DFT results

AlMe3 adsorbed on bare β-Si3N4(0001), coverage 0.67 per nm², reacted: split into Al (on N) and 3 × CH3 (on Si), 3 Al-C bonds opened by r2SCAN+rVV10 (remark: not checked against measurements; counts from the monomer, though the vapour can be largely dimers; the surface is metastable, as it has a lower form; other products may be lower) → reaction energy for chemisorption from the gas, with reaction at the surface (negative = exothermic) -8.10 eV
HF on hydroxylated m-ZrO2 (-111) with 2.3 on-top OH, 2.3 bridging OH and 2.3 co-adsorbed H2O molecules per nm², coverage 0.75 per nm², reacted: split into F (on Zr) and H (on O), 1 F-H bond opened by r2SCAN+rVV10 (remark: not checked against measurements; other products may be lower) → reaction energy for chemisorption from the gas, with reaction at the surface (negative = exothermic) -1.77 eV
H2S adsorbed on hydroxylated wurtzite ZnO(0001) with 5.6 bridging OH per nm², coverage 0.92 per nm², reacted: split into SH (on Zn) and H (on O), 1 S-H bond opened by ωB97M-V//r2SCAN+rVV10 (remark: not checked against measurements; the slab has an unscreened polarization field; other products may be lower) → reaction energy for chemisorption from the gas, with reaction at the surface (negative = exothermic) -1.86 eV
PH3 adsorbate on the clean (0001) surface of titanium, coverage 0.84 per nm², reacted: split into P (on Ti) and 3 × H (on Ti), 3 P-H bonds opened by vdW-DF2 (remark: the same calculation in r2SCAN+rVV10 missed its lab check) → reaction energy for chemisorption from the gas, with reaction at the surface (negative = exothermic) -5.04 eV